We ran PBEsol on hexagonal BiCa3Na3Sb2 in P-62m, #189 and found that its density ρ is 4.124 g/cc, its avg. NN distance r_NN is 3.156 Å, its lattice parameter a is 7.975 Å, its c-axis length is 4.691 Å and its average Ca-site bond length (15 nearest neighbors) is 3.690 Å. We ran r2SCAN on cubic Al4CdIn3Ir4Rh4 in P-43m, #215 and found that its density ρ is 12.02 g/cc, its avg. NN distance r_NN is 2.687 Å, its lattice parameter a is 6.224 Å and its average In-site bond length (8 nearest neighbors) is 2.691 Å. We ran r2SCAN on PdSi2 in C2/m and found that its density ρ is 5.769 g/cc, its avg. NN distance r_NN is 2.431 Å, its lattice parameter a is 8.058 Å, its b-axis lattice constant is 3.775 Å, its c-axis length is 7.246 Å and its ∠(a, c) of the conventional cell is 121.9 °. We ran r2SCAN on cubic K2O6PoZr in Fm-3m, #225 and found that its density ρ is 5.625 g/cc, its avg. NN distance r_NN is 2.216 Å, its lattice parameter a is 8.244 Å and its average Zr-site bond length (6 nearest neighbors) is 2.086 Å. When CrVHfN3 in P3m1 is calculated with PBEsol, the density ρ is 9.459 g/cc, the avg. NN distance r_NN is 2.083 Å, the lattice parameter a is 3.036 Å, the c-axis length is 7.115 Å and the average Hf-site bond length (6 nearest neighbors) is 2.191 Å. We ran r2SCAN on hexagonal Fe3Pb intermetallic in P63/mmc, #194 and found that its density ρ is 10.15 g/cc, its avg. NN distance r_NN is 2.550 Å, its lattice parameter a is 5.707 Å, its c-axis length is 4.349 Å and its average Pb-site bond length (12 nearest neighbors) is 2.870 Å. Measurements on AgInTe2 (chalcopyrite, I-42d) find a density of 6.12 g/cm³ (X-ray). When orthorhombic silver indium telluride (AgInTe2) in Pca21, #29 is calculated with r2SCAN, the density ρ is 5.771 g/cc, the avg. NN distance r_NN is 2.763 Å, the lattice parameter a is 7.909 Å, the b-axis lattice constant is 9.186 Å and the c-axis length is 7.571 Å. When triclinic CoO7S2 in P-1, #2 is calculated with PBEsol, the density ρ is 2.971 g/cc, the avg. NN distance r_NN is 1.529 Å, the lattice parameter a is 4.847 Å, the b-axis lattice constant is 6.955 Å, the c-axis length is 8.186 Å and the average Co-site bond length (6 nearest neighbors) is 2.046 Å. When hexagonal LuNiPb intermetallic in P63mc, #186 is calculated with r2SCAN, the density ρ is 11.87 g/cc, the avg. NN distance r_NN is 2.734 Å, the lattice parameter a is 4.481 Å, the c-axis length is 7.094 Å and the average Ni-site bond length (7 nearest neighbors) is 2.785 Å. We ran r2SCAN on tetragonal Mn2AlGa intermetallic in P4/mmm, #123 and found that its density ρ is 6.390 g/cc, its avg. NN distance r_NN is 2.658 Å, its lattice parameter a is 3.800 Å, its c-axis length is 3.718 Å and its average Ga-site bond length (12 nearest neighbors) is 2.668 Å. When orthorhombic V2In intermetallic in Cmcm, #63 is calculated with r2SCAN, the density ρ is 7.592 g/cc, the avg. NN distance r_NN is 2.620 Å, the lattice parameter a is 4.442 Å, the b-axis lattice constant is 12.72 Å, the c-axis length is 3.356 Å and the average In-site bond length (14 nearest neighbors) is 2.946 Å. We ran r2SCAN on trigonal K3Na3NiO6Zn2 in P31m, #157 and found that its density ρ is 2.581 g/cc, its avg. NN distance r_NN is 2.046 Å, its lattice parameter a is 5.931 Å, its c-axis length is 9.962 Å and its average K-site bond length (3 nearest neighbors) is 2.403 Å. When rhombohedral rubidium rhenium fluoride (RbReF6) in R-3m, #166 is calculated with PBEsol, the density ρ is 4.798 g/cc, the avg. NN distance r_NN is 2.024 Å, the lattice parameter a is 7.756 Å, the c-axis length is 7.687 Å and the average Rb-site bond length (12 nearest neighbors) is 3.042 Å. We ran PBEsol on monoclinic NbCo3NiAg intermetallic in Cm, #8 (Cm ordered phase, 33% dissimilar pairs) and found that its density ρ is 9.913 g/cc, its avg. NN distance r_NN is 2.467 Å, its lattice parameter a is 8.132 Å, its b-axis lattice constant is 4.697 Å, its c-axis length is 8.139 Å and its ∠(a, c) of the conventional cell is 109.9 °. When MoFe3B4 in Cc is calculated with r2SCAN, the density ρ is 7.169 g/cc, the avg. NN distance r_NN is 1.978 Å, the lattice parameter a is 5.940 Å, the b-axis lattice constant is 11.24 Å, the c-axis length is 5.163 Å and the ∠(a, c) of the conventional cell is 124.5 °. When LuNi2Si3 in I4/mmm is calculated with r2SCAN, the density ρ is 7.162 g/cc, the avg. NN distance r_NN is 2.373 Å, the lattice parameter a is 3.848 Å, the c-axis length is 23.59 Å and the average Lu-site bond length (16 nearest neighbors) is 2.998 Å. We ran r2SCAN on tetragonal V7Pd9 intermetallic in I4/mmm, #139 and found that its density ρ is 9.746 g/cc, its avg. NN distance r_NN is 2.674 Å, its lattice parameter a is 7.582 Å, its c-axis length is 7.792 Å and its average V-site bond length (12 nearest neighbors) is 2.702 Å. We ran r2SCAN on tetragonal Pd12AuIn3 intermetallic in P4/mmm, #123 and found that its density ρ is 11.85 g/cc, its avg. NN distance r_NN is 2.812 Å, its lattice parameter a is 4.011 Å, its c-axis length is 15.84 Å and its average In-site bond length (12 nearest neighbors) is 2.826 Å. When tetragonal Ti2Nb2WRu3 intermetallic in P4/mmm, #123 is calculated with r2SCAN, the density ρ is 10.30 g/cc and the avg. NN distance r_NN is 2.699 Å. When tetragonal PdAgZnAl intermetallic in P4/nmm, #129 is calculated with r2SCAN, the density ρ is 8.521 g/cc and the avg. NN distance r_NN is 2.640 Å. We ran PBEsol on tetragonal Fe6IrPdAl8 intermetallic in I4/mmm, #139 and found that its density ρ is 7.314 g/cc, its avg. NN distance r_NN is 2.483 Å, its lattice parameter a is 5.792 Å, its c-axis length is 11.50 Å and its average Pd-site bond length (14 nearest neighbors) is 2.695 Å. We ran r2SCAN on orthorhombic Ga4Sb2SnTe in Fmm2, #42 (Fmm2-type ordering) and found that its density ρ is 5.422 g/cc, its avg. NN distance r_NN is 2.642 Å, its lattice parameter a is 8.718 Å, its b-axis lattice constant is 26.14 Å and its c-axis length is 12.40 Å. We ran r2SCAN+rVV10 on trigonal In4SSe in P-3m1, #164 and found that its density ρ is 6.176 g/cc, its avg. NN distance r_NN is 2.838 Å, its lattice parameter a is 3.946 Å, its c-axis length is 22.74 Å and its avg. 1NN shell distance (In site) is 2.990 Å. When tetragonal Pt2Ir3Al5 intermetallic in P4/mmm, #123 is calculated with r2SCAN, the density ρ is 13.19 g/cc, the avg. NN distance r_NN is 2.611 Å, the lattice parameter a is 2.901 Å, the c-axis length is 16.48 Å and the avg. 1NN shell distance (Ir site) is 2.737 Å.